First-principles data

ωB97M-V//ωB97X-D3(BJ) predicts that an intermediate complex in the ligand exchange Ti(CH3)3Br + Al(CH3)3 → Ti(CH3)4 + Al(CH3)2Br in the gas phase (singlet, with both the old and the new bonds, off the path) (remark: not checked against measurements) has an enthalpy at 298 K relative to the separated reactants of -29.0 kJ/mol.
PBE0-D3(BJ)//ωB97X-D3(BJ) predicts that the product complex of the vapor-phase ligand redistribution TiF4 + SnCl4 → TiClF3 + SnCl3F (singlet) (remark: not checked against measurements) has an enthalpy at 298 K relative to the separated reactants of 30.6 kJ/mol.
PBE0-D3(BJ)//ωB97X-D3(BJ) gives the reactant complex (RC) of the protolysis RhCl3(g) + PH3(g) → Rh(PH2)Cl2(g) + HCl(g) (singlet) (remark: not checked against measurements; a ground state's spin is unsure) an enthalpy at 298 K relative to the separated reactants of -191.7 kJ/mol.
PW6B95-D3(BJ)//ωB97X-D3(BJ) predicts that the reactant complex of the gas-phase abstraction Co(acac)2 + Cl → Co(CH3C(O)CHC(CH2)O)(acac) + HCl (quintet; acac: acetylacetonate) (remark: not checked against measurements) has an enthalpy at 298 K relative to the separated reactants of -126.6 kJ/mol.
ωB97M-V//ωB97X-D3(BJ) predicts that the reactant complex of the gas-phase protolysis MoCp2Cl2 + HI → MoCp2ClI + HCl (singlet) (remark: not checked against measurements) has an enthalpy at 298 K relative to the separated reactants of -32.9 kJ/mol.
PBE0-D3(BJ)//ωB97X-D3(BJ) predicts that an intermediate complex in the ligand exchange MoO2Br2 + TiCl4 → MoO2BrCl + TiBrCl3 in the gas phase (singlet, with both the old and the new bonds) (remark: not checked against measurements) has an enthalpy at 298 K relative to the separated reactants of 24.7 kJ/mol.
ωB97M-V//ωB97X-D3(BJ) predicts that the product complex of the gas-phase ligand exchange Nb(N(CH3)2)5 + AlH(CH3)2 → NbH(N(CH3)2)4 + Al(N(CH3)2)(CH3)2 (singlet) (remark: not checked against measurements) has an enthalpy at 298 K relative to the separated reactants of -172.5 kJ/mol.
PW6B95-D3(BJ)//ωB97X-D3(BJ) gives the reactant complex (RC) of the oxidative addition NiCl2(g) + GeH4(g) → NiH(GeH3)Cl2(g) (triplet) (remark: not checked against measurements) an enthalpy at 298 K relative to the separated reactants of -26.4 kJ/mol.
ωB97M-V//ωB97X-D3(BJ) predicts that the reactant complex (RC) of the protolysis Hf(NH2)3Cl(g) + NH3(g) → Hf(NH2)4(g) + HCl(g) (singlet) (remark: not checked against measurements) has an enthalpy at 298 K relative to the separated reactants of -68.0 kJ/mol.
PW6B95-D3(BJ)//ωB97X-D3(BJ) gives the reactant complex of the gas-phase protolysis WH2Cp2 + H2O2 → WH(OOH)Cp2 + H2 (singlet) (remark: not checked against measurements) an enthalpy at 298 K relative to the separated reactants of -32.9 kJ/mol.
ωB97M-V//ωB97X-D3(BJ) gives the product complex of the gas-phase silylation Cu(dmap)2 + SiHCl3 → Cu(SiCl3)(dmap) + Hdmap (doublet; Hdmap: 1-dimethylamino-2-propanol, dmap: 1-dimethylamino-2-propoxide) (remark: not checked against measurements) an enthalpy at 298 K relative to the separated reactants of -34.5 kJ/mol.
PW6B95-D3(BJ)//ωB97X-D3(BJ) predicts that an intermediate of the gas-phase protolysis WH2Cp2 + PH3 → WH(PH2)Cp2 + H2 (singlet, whose only reacting bonds are the old W-H and the new W-P) (remark: not checked against measurements) has an enthalpy at 298 K relative to the separated reactants of 170.3 kJ/mol.
r2SCAN-D4//ωB97X-D3(BJ) predicts that the association complex formed by AlF3 and BBr3 in the gas phase before they exchange ligands to yield AlBrF2 and BBr2F (singlet) (remark: not checked against measurements) has an enthalpy at 298 K relative to the separated reactants of -47.0 kJ/mol.
ωB97M-V//ωB97X-D3(BJ) (ωB97X-V for some structures) gives an intermediate complex in the ligand exchange NiCl2 + AlI3 → NiClI + AlClI2 in the gas phase (triplet, with both the old and the new bonds) (remark: not checked against measurements) an enthalpy at 298 K relative to the separated reactants of -169.6 kJ/mol.
PW6B95-D3(BJ)//ωB97X-D3(BJ) predicts that the association complex formed by RhCl(CO)2 and SiF4 in the gas phase before they exchange ligands to yield RhF(CO)2 and SiClF3 (singlet) (remark: not checked against measurements) has an enthalpy at 298 K relative to the separated reactants of -35.5 kJ/mol.
ωB97M-V//ωB97X-D3(BJ) predicts that the reactant complex of the gas-phase protolysis Pt(CH3)2(cod) + CH3CH2OH → Pt(CH3CH2O)(CH3)(cod) + CH4 (singlet; cod: 1,5-cyclooctadiene) (remark: not checked against measurements) has an enthalpy at 298 K relative to the separated reactants of -28.6 kJ/mol.
PW6B95-D3(BJ)//ωB97X-D3(BJ) predicts that the association complex formed by TaH3Cl2 and BH3 in the gas phase before they exchange ligands to yield TaH4Cl and BH2Cl (singlet) (remark: not checked against measurements) has an enthalpy at 298 K relative to the separated reactants of -211.4 kJ/mol.
PBE0-D3(BJ)//ωB97X-D3(BJ) predicts that the product complex of the gas-phase ligand metathesis YCl3 + Al(N(CH3)2)3 → Y(N(CH3)2)Cl2 + Al(N(CH3)2)2Cl (singlet) (remark: not checked against measurements) has an enthalpy at 298 K relative to the separated reactants of -233.4 kJ/mol.
PBE0-D3(BJ)//ωB97X-D3(BJ) gives the reactant complex of the gas-phase oxidative addition Cu(hfac) + CH3CH2I → Cu(C2H5)(hfac)I (singlet; hfac: hexafluoroacetylacetonate) (remark: not checked against measurements) an enthalpy at 298 K relative to the separated reactants of -109.4 kJ/mol.
PW6B95-D3(BJ)//ωB97X-D3(BJ) predicts that the reactant complex of the gas-phase protolysis Ta(CH3O)Br4 + CH3OH → Ta(CH3O)2Br3 + HBr (singlet) (remark: not checked against measurements) has an enthalpy at 298 K relative to the separated reactants of -87.8 kJ/mol.
PW6B95-D3(BJ)//ωB97X-D3(BJ) gives the reactant complex (RC) of the protolysis TaCl2F3(g) + HCl(g) → TaCl3F2(g) + HF(g) (singlet) (remark: not checked against measurements) an enthalpy at 298 K relative to the separated reactants of -20.0 kJ/mol.
r2SCAN-D4//ωB97X-D3(BJ) gives the reactant complex of the gas-phase ligand exchange MoOF4 + Al(N(CH3)2)3 → MoO(N(CH3)2)F3 + Al(N(CH3)2)2F (singlet) (remark: not checked against measurements) an enthalpy at 298 K relative to the separated reactants of -114.4 kJ/mol.
PBE0-D3(BJ)//ωB97X-D3(BJ) predicts that the reactant complex of the gas-phase oxidative addition Ir(hfac)(CO) + N2H4 → Ir(hfac)(NH2)2(CO) (singlet; hfac: hexafluoroacetylacetonate) (remark: not checked against measurements) has an enthalpy at 298 K relative to the separated reactants of -231.0 kJ/mol.
PW6B95-D3(BJ)//ωB97X-D3(BJ) gives the pre-reaction complex of the gas-phase insertion IrCl3 + SiF2 → Ir(SiClF2)Cl2 (triplet) (remark: not checked against measurements; strong spin-orbit coupling is left out) an enthalpy at 298 K relative to the separated reactants of -183.7 kJ/mol.